Calculated properties

Crystal  System  Functional  Remark  Result
bare Ru(0001) slab  reaction HfCp(NMe2)3 → C11H22HfN3* + H* (by C-H scission; HfCp(NMe2)3 = (cyclopentadienyl)tris(dimethylamido)hafnium) at a full inhibitor layer of N,N-dimethylaniline (bound by PhNMe2 → C8H10N* + ½ H2; 1.9 per nm²), surface cell area 1.57 nm², p = 10 Pa  transition-state theory on r²SCAN+rVV10  not checked against measurements; a product has no bond to the surface, and might desorb; assumes that the H is carried off; with estimated vibrations  log₁₀ of the net reaction rate per surface site (s⁻¹) at 150 °C, side reactions ignored -12.4; log₁₀ of the net reaction rate per surface site (s⁻¹) at 250 °C, side reactions ignored -11.3; log₁₀ of the net reaction rate per surface site (s⁻¹) at 350 °C, side reactions ignored -10.6
amorphous Al2O3 with 7.2 OH/nm²  reaction O-H* + MoO2Cl2 → O-MoO2Cl* + HCl at a full inhibitor layer of trichloro(propyl)silane (bound by Si(nPr)Cl3 + H* → SiC3H7Cl2* + HCl; 2.7 per nm²), less one molecule per cell,, surface cell area 1.11 nm², p = 10 Pa  transition-state theory on ωB97M-V//r²SCAN+rVV10  not checked against measurements; a higher saddle may lie on the way; one patch of a glass that a learned potential made; the slab has a lower form; with estimated vibrations  log₁₀ of the net reaction rate per surface site (s⁻¹) at 250 °C, side reactions ignored 1.7; log₁₀ of the net reaction rate per surface site (s⁻¹) at 400 °C, side reactions ignored 1.0; log₁₀ of the net reaction rate per surface site (s⁻¹) at 550 °C, side reactions ignored 0.7
clean (100)-oriented TiN surface  reaction [C4H9S]* + Mo(C6H6)2 → [C4H9S]Mo(C6H6)* + C6H6 at a full inhibitor layer of butanethiol (bound by BuSH → C4H9S* + ½ H2; 5.6 per nm²), less one molecule per cell,, surface cell area 1.78 nm², p = 10 Pa  transition-state theory on optB88-vdW//r²SCAN+rVV10  not checked against measurements; a structure isn't fully relaxed; from a constrained structure, not a true saddle; other bonds change too; the reference layer relaxed to a lower form; with estimated vibrations  log₁₀ of the net reaction rate per surface site (s⁻¹) at 150 °C, side reactions ignored -33.9; log₁₀ of the net reaction rate per surface site (s⁻¹) at 250 °C, side reactions ignored -27.5; log₁₀ of the net reaction rate per surface site (s⁻¹) at 350 °C, side reactions ignored -23.1
amorphous HfO2 with 6.7 OH/nm²  reaction O-[C4H12NSi]* + HfCp(NMe2)3 → O-Hf(C5H5)(NMe2)2* + [C4H12NSi]NMe2 (HfCp(NMe2)3 = (cyclopentadienyl)tris(dimethylamido)hafnium) at a full inhibitor layer of bis(dimethylamino)dimethylsilane (bound by SiMe2(NMe2)2 + H* → SiC4H12N* + C2H7N; 1.7 per nm²), less one molecule per cell,, surface cell area 1.19 nm², p = 10 Pa  transition-state theory on HSE06-D3(BJ)//r²SCAN+rVV10  not checked against measurements; from a constrained structure, not a true saddle; one patch of a glass that a learned potential made; with estimated vibrations  log₁₀ of the net reaction rate per surface site (s⁻¹) at 150 °C, side reactions ignored -18.5; log₁₀ of the net reaction rate per surface site (s⁻¹) at 250 °C, side reactions ignored -13.6; log₁₀ of the net reaction rate per surface site (s⁻¹) at 350 °C, side reactions ignored -12.2
amorphous TiO2 with 4.1 OH/nm²  reaction O-[C6H11]* + Ru(EtCp)2 → O-Ru(EtCp)* + [C6H11]EtCp (Ru(EtCp)2 = bis(ethylcyclopentadienyl)ruthenium) at a full inhibitor layer of 3-hexyne (bound by hexyne + H* → C6H11*; 2.7 per nm²), surface cell area 1.46 nm², p = 10 Pa  transition-state theory on optB88-vdW//r²SCAN+rVV10  not checked against measurements; a higher saddle may lie on the way; an unconfirmed saddle; one patch of a glass that a learned potential made; the separated products may be too high; with estimated vibrations  log₁₀ of the net reaction rate per surface site (s⁻¹) at 150 °C, side reactions ignored -26.6; log₁₀ of the net reaction rate per surface site (s⁻¹) at 250 °C, side reactions ignored -21.8; log₁₀ of the net reaction rate per surface site (s⁻¹) at 350 °C, side reactions ignored -18.6
amorphous SiO2 with 4.1 OH per nm²  reaction O-H* + Ru(EtCp)(dmpd) → O-Ru(EtCp)* + Hdmpd (Ru(EtCp)(dmpd) = (2,4-dimethylpentadienyl)(ethylcyclopentadienyl)ruthenium) at a full inhibitor layer of acetic acid (bound by AcOH + OH* → C2H3O2* + H2O; 3.4 per nm²), 1.45 nm² cell, gas at 10 Pa  transition-state theory on ωB97M-V//r²SCAN+rVV10  not checked against measurements; crowded by its periodic images; from a constrained structure, not a true saddle; one patch of a glass that a learned potential made; the slab has a lower form; with estimated vibrations  log₁₀ of the net reaction rate per surface site (s⁻¹) at 150 °C, side reactions ignored -13.5; log₁₀ of the net reaction rate per surface site (s⁻¹) at 250 °C, side reactions ignored -11.3; log₁₀ of the net reaction rate per surface site (s⁻¹) at 350 °C, side reactions ignored -9.7
hydroxylated (-111) surface of monoclinic ZrO2, with 4.5 bridging OH groups per nm²  reaction O-H* + HfCl4 → O-HfCl3* + HCl at a full inhibitor layer of aniline (bound by aniline + OH* → C6H6N* + H2O; 2.3 per nm²), surface cell area 1.33 nm², p = 10 Pa  transition-state theory on r²SCAN+rVV10  not checked against measurements; an unconfirmed saddle; the separated products may be too high; with estimated vibrations  log₁₀ of the net reaction rate per surface site (s⁻¹) at 150 °C, side reactions ignored 4.2; log₁₀ of the net reaction rate per surface site (s⁻¹) at 250 °C, side reactions ignored 4.1; log₁₀ of the net reaction rate per surface site (s⁻¹) at 350 °C, side reactions ignored 4.1
amorphous Si3N4 with 4.3 NH2 and 4.3 NH per nm², carrying the product of N-H* + RuCp2 → N-Ru(C5H5)* + CpH  reaction Ru(C5H5)* + H2 → RuH* + CpH, surface cell area 1.16 nm², p = 10 Pa  transition-state theory on r²SCAN+rVV10  not checked against measurements; from a constrained structure, not a true saddle; its edge-sharing tetrahedra may be unusually reactive; one patch of a glass that a learned potential made; the reference surface relaxed to a lower form; the slab has a lower form; the surface rearranged as it relaxed; with estimated vibrations  log₁₀ of the net reaction rate per surface site (s⁻¹) at 150 °C, side reactions ignored -27.3; log₁₀ of the net reaction rate per surface site (s⁻¹) at 250 °C, side reactions ignored -20.8; log₁₀ of the net reaction rate per surface site (s⁻¹) at 350 °C, side reactions ignored -16.4; log₁₀ of the net reaction rate per surface site (s⁻¹) at 450 °C, side reactions ignored -13.2